Calculated properties

aqueous-phase reaction of HF, aided by H3O⁺, with the silicon nitride model compound Si(NH2)2F-NHSiH3 to break the Si–N bond, 3 additional explicit water molecules, 1 M preassociated etchant, associative pathway by ωB97M-V/C-PCM//B3LYP-D4 (remark: this method missed its lab check) -> free energy of TS4 (2 hydrogen transfers) relative to the isolated reactants at 25 °C -90.5 kJ mol⁻¹, G(INT4, adduct) − G(separated reactants) at 25 °C -158.0 kJ mol⁻¹, free-energy difference at 25 °C (fifth transition state, with Si–N cleavage, minus separated reactants) -129.0 kJ mol⁻¹, G(product complex) − G(separated reactants) at 25 °C -170.8 kJ mol⁻¹
formation of SiH3SiH2* and HCl* from Si2H6* and Cl* on the silicon-terminated TiSi(210) surface (indexed with b < c < a) by rev-vdW-DF2 (remark: not checked against measurements; an adsorbate has partly split) -> reaction energy at infinite separation of the adsorbed species 0.94 eV
Mo(110)-(2×1) with 0.5 ML of O in threefold hollow sites, surface Mo atom (bonded to O and 10 Mo, and to In of the adsorbate; 1.1 Å below the adsorbate-free surface's top heavy atom) beside reacted InMe3 (split into CH3In (on Mo) and 2 × CH3 (on Mo)), areal coverage of 0.89 per square nanometer by PBEsol ΔSCF on r²SCAN+rVV10 geometries (remark: its lab check passed, but had no case like this; other products may be lower) -> Mo 3d5/2 binding energy (referenced to the Fermi level, calibrated to one measured line) 228.00 eV, Mo 3d5/2 core-level shift with respect to the substrate line 0.10 eV
one Cs atom on free-standing monolayer h-BN with a four-atom hole (one N and its three neighbours) whose 6 rim atoms are replaced by O, at the transition state for passing through by r²SCAN+rVV10 -> vertical distance from the sheet midplane 0.05 Å, net atomic charge of Cs from Bader analysis 0.70 e, local magnetic moment on the Cs atom from Hirshfeld partitioning 0.33 μ_B, net magnetic moment (spin) 1 μ_B, d_min(Cs–O) 2.67 Å, d_min(Cs–B) 3.05 Å
(001)-(2×1) surface of Ge, clean away from the reaction site, reaction PH2* → PH* + H* (decomposition of an adsorbed fragment; the group's H moves to a surface Ge atom that is bonded to its site, and its P atom bonds to a surface Ge atom that is bonded to its site) at neighbouring atoms of two dimers in one row (Ge-PH2 and Ge-H), 2.56 nm² surface cell by transition-state theory on RPBE//r²SCAN+rVV10 (remark: r2SCAN+rVV10 missed its lab check on barriers) -> lg(k/s⁻¹) at 300 °C 5.2, lg(k/s⁻¹) at 400 °C 6.3, lg(k/s⁻¹) at 500 °C 7.0
AlN, molybdenum in an interstitial position (Mo_i) by DD-RSH-CAM (remark: a lower state may be missing; a further charge may be stable; the guest may have taken a host atom's site; this method missed its lab check) -> most positive stable charge 5 e
hydroxylated monoclinic HfO2(-111) with 2.3 terminal and 2.3 bridging OH/nm², reaction (O)2Hf(C5H5)(NMe2)* + H2O → (O)2Hf(C5H5)(OH)* + HNMe2 (co-reactant's ligand exchange; following O-H* + HfCp(NMe2)3 → O-Hf(C5H5)(NMe2)2* + HNMe2 and then O-H* + O-Hf(C5H5)(NMe2)2* → (O)2Hf(C5H5)(NMe2)* + HNMe2; the grafted Hf is bonded to three O of the surface), 1.31 nm² surface cell by HSE06-D3(BJ)//r²SCAN+rVV10 (remark: r2SCAN+rVV10 missed its lab check on barriers; the barrier may be largely the molecule's release from another site) -> E_a (relative to the adsorbed state) 0.93 eV, E_TS − E(separated reactants) -0.28 eV, energy barrier of the reverse surface reaction, from adsorbed products 1.52 eV, E_a,overall incl. desorption (largest energy increase from any state to a later one) 1.27 eV
diamond cubic Si (Fd-3m), B on Si's site, charge -1, no free-carrier scattering by HSE06 (partly with r²SCAN force constants) + T-matrix and Boltzmann transport (remark: the same calculation in r2SCAN missed its lab check on dopants that give free carriers) -> critical defect density n_c for a 10% loss of lattice thermal conductivity (LTC) at 300 K 3.2e+19 per cm³, critical defect density n_c for a 50% loss of lattice thermal conductivity (LTC) at 300 K 7.3e+20 per cm³
a-InGaZnO (In:Ga:Zn = 2:1:1), O atom (bonded to 1 In, 1 Ga and 2 Zn; 3.26 Å from the defect) at an O vacancy (charge +2; the missing O was bonded to 3 In and 1 Zn; nearest metals In at 2.4 Å, Zn at 2.5 Å, In at 2.6 Å, In at 2.6 Å and In at 3.4 Å) by HSE06 on r²SCAN geometries (remark: such values missed their lab check; a learned potential made the glass) -> NQCC C_Q for ¹⁷O 2.55 MHz
reaction Ti(N(CH3)2)2(CH3)Cl* + H* → Ti(N(CH3)2)2Cl* + CH4* on Al-terminated Al3Ti(110) by optB88-vdW//rev-vdW-DF2 (remark: this method puts whole depositions too far uphill) -> reaction energy at infinite separation of the adsorbed species -0.60 eV
amorphous In-Ga-Zn oxide (In:Ga:Zn = 2:3:1), Zn atom (bonded to 4 O at 1.97 to 2.05 Å), defect-free, quenched sample 2 by r²SCAN with semicore states (remark: such values missed their lab check; a learned potential made the glass) -> QCC C_Q for Zn-67 -9.3 MHz
initially bare diamond(100), with symmetric dimers (2×1), after adsorbing 11.9 F per nm², reaction F(g) → F(surface), 1.01 nm² cell by RPBE//r²SCAN+rVV10 (remark: r2SCAN+rVV10 missed its lab check on metals; r2SCAN+rVV10's magnetism here may be an artefact) -> avg. reaction energy, zero to current coverage -4.31 eV